Computed values

HSE06 hybrid DFT run on Ba3SrNb2O9 [P-3m1, no. 164], hydrogen on the oxygen site (H_O) (6-fold site), substitution level 1/18 (remark: doubtful: it includes the strain energy of another functional's geometry) finished: substitution energy E_sub = 5.2 eV
DFT-LDA run on Mg6Bi2N [Fm-3m] finished: calculated electronic band gap = 0.0 eV
r2SCAN meta-GGA run on (11-20)-oriented Mo3MnGa2C2 surface [P3m1, no. 156], slab thickness = 6.0 Å finished: mean density of states in a window of roughly ±0.2 eV centred on E_F = 0.559 states/eV per atom, spin polarisation near the Fermi level = 2.01 %, largest on-site spin moment = 3.377 μ_B
r2SCAN+rVV10 run on PbBi3Fe3TiO12 [P1], neutral O vacancy (site 11 of 12), 40-atom cell, from the pure elements (remark: not the ground state) finished: formation energy E_f = 3.8 eV
r2SCAN+D3(BJ) run on WMoSSe3 [Pm, no. 6] finished: directionally averaged hole effective mass (harmonic mean) = 0.847 m0
PET-OMat-S (machine-learned potential) run on Ga3Al3PAs5 [P1, no. 1], neutral missing arsenic atom (V_As) (site 1 of 5), 24-atom supercell, elemental reference states finished: formation energy E_f = 3.1 eV
r2SCAN+rVV10+SOC run on CaIrNiP2 [I-4m2, no. 119], tellurium on the phosphorus site (Te_P), substitution level 1/10 (remark: doubtful: it includes the strain energy of another functional's geometry) finished: substitution energy E_sub = 1.3 eV
r2SCAN meta-GGA run on (001)-oriented Ba2ScO4 surface [I4/mmm, no. 139], slab thickness = 19.8 Å finished: mean density of states in a window of roughly ±0.2 eV centred on E_F = 1.185 states/eV per atom
SevenNet-0 (machine-learned potential) run on Lu3ScNi2Ga2 [I4mm, no. 107] finished: ΔH_f = -0.5 eV/atom
PET-OMat-S (machine-learned potential) run on (010)-oriented Li2TlCl3 surface [Immm, no. 71], slab thickness = 12.8 Å finished: surface energy per unit area = 0.1 J/m2
HSE06 hybrid DFT run on In2SbSe [P4/mmm], (110) surface, 8.9 Å film (remark: doubtful) finished: mean density of states in a window of roughly ±0.2 eV centred on E_F = 0.201 states/eV per atom
vdW-DF2 run on SrVSi2O7 [Cmcm], N substituting for O (site 4 of 4), 1 in 28 (remark: doubtful: it includes the strain energy of another functional's geometry) finished: substitution energy E_sub = 3.8 eV